Simulation summary

Q: What does rev-vdW-DF2 give for an ordered monolayer of the phosphonic acid C12H27O3P (R-PO(OH)2 → RPO3H* + ½ H2, R = dodecyl) on bare TiC(100) (remark: this kind of calculation missed its lab check)?
A: The packing density with the lowest energy per molecule (out of 3.06, 3.57 and 4.29) is 3.57 molecules/nm².

Task: estimate the PBE0-D3(BJ)/SMD//B3LYP-D4 result for the aqueous-phase oxidation of In(OH)<sub>2</sub>(H<sub>2</sub>O)-PH<sub>2</sub> (a model cluster for InP) with Cl<sub>2</sub> at the In-P bond (3 more waters included explicitly, 1 mol dm⁻³ etchant, oxidation proceeds stepwise) (remark: this method missed its lab check; the change with temperature is unreliable; a lower path may exist; the metal has fewer neighbors than in many solids, so may react far more easily than its film; the metal may hold too few waters; ωB97M-V's barriers on metals are below measured ones).
Answer: log10 of the Eyring rate per bond in s⁻¹ (80 °C, 1 mol/L of etchant) 11.2

Q: What does r2SCAN+rVV10 give for GaN(10-10), with one NH2 on each top Ga and one H on each top N, after adsorbing 6.1 HF per nm² (0.99 nm² cell)?
A: The mean Bader charge before the modification (surface Ga bonded to 2 F of the added atoms) is 1.69 e, the mean Bader charge after the modification (surface Ga bonded to 2 F of the added atoms) is 1.87 e, the mean length of the intact back bonds to N before the modification (surface Ga bonded to 2 F of the added atoms) is 1.954 Å and the mean length of the intact back bonds to N after the modification (surface Ga bonded to 2 F of the added atoms) is 1.989 Å.

Q: What does HSE06 give for beryllium replacing silicon next to scandium replacing silicon in 4H-SiC (most stable configuration of each charge state) (remark: its two charges lie on unlike sites or axes; not checked against measurements)?
A: The transition level above the valence band top at a hydrostatic volume change of -1.5% (-1/-2) is 1.371 eV, the transition level above the valence band top at a hydrostatic volume change of +1.5% (-1/-2) is 1.184 eV, the transition level above the valence band top at -2% biaxial strain in the (001) plane (-1/-2) is 1.765 eV, the transition level above the valence band top at -1% strain under uniaxial stress along [100] in the most favourable orientation (-1/-2) is 1.498 eV and the transition level above the valence band top at +1% strain under uniaxial stress along [100] in the most favourable orientation (-1/-2) is 1.270 eV.

Q: What does r2SCAN+rVV10 give for Ti(NMe2)4 adsorbed on Si(110), with one H on each top Si atom (not dissociated, surface concentration 0.80E14 cm-2)?
A: The deformation energy of the surface is 0.01 eV, the deformation energy of the adsorbate is 0.04 eV, the interaction energy of the deformed adsorbate and surface is -0.59 eV and the nonlocal dispersion term of the adsorption energy is -0.45 eV.

Task: estimate the RPBE//r2SCAN+rVV10 result for the reaction O-H* + O-La(OH)2* → (O)2La(OH)* + H2O (condensation; following O-H* + LaCp3 → O-La(C5H5)2* + CpH and then O-La(C5H5)2* + H2O → O-La(C5H5)(OH)* + CpH and then O-La(C5H5)(OH)* + H2O → O-La(OH)2* + CpH; the grafted La is bonded to two O and three OH of the surface) on OH-covered a-SiO<sub>2</sub> with 4.1 OH sites per nm² (1.45 nm² supercell) (remark: not checked against measurements; one patch of a glass that a learned potential made; other bonds change too).
Answer: desorption energy of the gaseous product 0.60 eV

Task: estimate the r²SCAN result for an O atom (bonded to 3 Ga; 2.83 Å from the defect) at interstitial H (charge -1; as a hydroxyl; nearest metals Ga at 2.4 Å, Ga at 2.6 Å, Ga at 2.6 Å, Ga at 2.7 Å and Ga at 2.8 Å) in am-Ga<sub>2</sub>O<sub>3</sub> (remark: such values missed their lab check; a learned potential made the glass; metals trap two of the electrons; includes a lasting rearrangement of the glass).
Answer: quadrupole coupling C_Q of ¹⁷O 6.17 MHz and field-gradient asymmetry η 0.14

Task: estimate the HSE06 on r2SCAN+rVV10 geometries result for the tetragonal (P42/nmc) phase of HfO<sub>2</sub> doped with Lu on 6.25% of cation sites, with 1.56% of the O sites vacant for charge compensation (lattice-matched to the polar phase's (001) plane under +2% biaxial strain, own minimum-energy orientation, cation disorder from a single Hf<sub>30</sub>Lu<sub>2</sub>O<sub>63</sub> SQS) (remark: not checked against measurements; the tetragonal cell is distorted, and is tetragonal only on average).
Answer: theoretical band gap (counting any defect levels) 6.0 eV